crystal & symmetry & method & remark & result \\
\hline
KSnP & R3m & LDA & - & cell volume per atom 27.9 Å3/atom \\
ordered Ti0.25Zr0.75N & Pmmm & GGA-PBEsol & - & cell volume per atom 11.2 Å3/atom \\
YFe2Ga2C & P4/mmm & SOGGA & - & cell volume per atom 13.1 Å3/atom \\
Al3CuNi2 & Imma & BEEF-vdW & - & cell volume per atom 14.7 Å3/atom \\
MnPtBr6 & R-3 & r2SCAN+rVV10 & - & largest atomic spin magnetic moment 4.566 Bohr magnetons \\
MnFe2Ga & Fm-3m & vdW-DF-cx & not the ground state & total magnetic moment per atom 0.51 μB per atom \\
ordered Mo0.75W0.25 & Fm-3m & PET-OMat-S (machine-learned potential) & without LO-TO splitting & highest Γ-point phonon frequency 223 cm⁻¹ \\
MgZn4Te2Se3 & P1 & HSE & doubtful: it includes the strain energy of another functional's geometry & ΔEf -0.84 eV/atom \\